TiRhPdZn [I4̄m2, tetragonal] by DFT (r2SCAN) => volume-normalized absorption cross section of a small nanosphere in water (400–700 nm) 11 μm²/μm³, volume-normalized absorption cross section of a small nanosphere in water (700–1350 nm) 4.8 μm²/μm³
AuTeSe [P3m1] by r2SCAN+rVV10 => heat of formation 0.0 eV per atom
Cr₄Co₈Al₃Ge [R3̄m, rhombohedral] by DFT (r2SCAN) => magnetization 0.83 T, degree of spin polarisation at the Fermi energy 98 %
HgZnSn2Sb4 [I-4] by r2SCAN+rVV10 => K0 48 GPa
Sr₃AsN [P2₁/m, monoclinic] by hybrid DFT (HSE06) => calculated minimum direct energy gap 1.18 eV, calculated energy gap including spin-orbit interaction 1.12 eV
WPd₆Cu [P4/mmm, tetragonal] by DFT (r2SCAN) => bulk resistivity times mean free path along the axis where the product is largest 19.9 ×10⁻¹⁶ Ω m²
CsCaYI6 [P-31c] by r2SCAN+rVV10 => average volume of cesium atoms by Bader partitioning 41.6 Å^3, average volume of calcium atoms by Bader partitioning 14.6 Å^3, average volume of yttrium atoms by Bader partitioning 16.0 Å^3, average volume of iodine atoms by Bader partitioning 56.8 Å^3
CaBe2Ge2-type SmNi₂As₂ by DFT (r2SCAN) => 5d-projected local density of states at the Fermi level per eV per samarium atom 0.30, 3d-projected local density of states at the Fermi level per eV per nickel atom 0.42, 4s-projected local density of states at the Fermi level per eV per arsenic atom 0.021, 4p-projected local density of states at the Fermi level per eV per arsenic atom 0.20
Ca₂Pd₃CuGe₄ [P4̄m2, tetragonal] by DFT (r2SCAN) => shortest Pd–Ge distance 2.47 angstrom, shortest Cu–Ge distance 2.48 angstrom, shortest Ca–Pd distance 3.25 angstrom
Tl2TeS3 [Pnma] by r2SCAN+rVV10 => conduction-band effective mass along c 0.25 m_0, electron effective mass along [010] 0.93 m_0, electron effective mass along [100] 3.0 m_0
CaAg2NpS4 [I-4m2] by DFT (r2SCAN) => magnetic moment 0.4 μB/atom
CaCu₃Sn₄O₁₂ [Im3̄, cubic] by DFT (r2SCAN) => stiffness matrix element C11 353 GPa, stiffness matrix element C12 125 GPa, stiffness matrix element C44 85.0 GPa
SrLa₅Te₈ [I4̄, tetragonal] by r2SCAN+rVV10 => stiffness matrix element C11 99.3 GPa, stiffness matrix element C12 28.4 GPa, stiffness matrix element C13 28.9 GPa, stiffness matrix element C33 99.4 GPa, stiffness matrix element C44 22.5 GPa, stiffness matrix element C66 21.9 GPa
CH6BeCl3P [Pc] by hybrid DFT (HSE06) => calculated band gap 6.7 eV
Ba₃Si₅ [Cmcm, orthorhombic] by DFT (r2SCAN) => absorptive part ε2 of the interband dielectric function averaged from 800 to 2500 nm 14
Zr₃AuO [Cmcm, orthorhombic] by DFT (r2SCAN) => absorptive part of the interband relative permittivity at 3 eV 11, absorptive part of the interband relative permittivity at 5 eV 7.3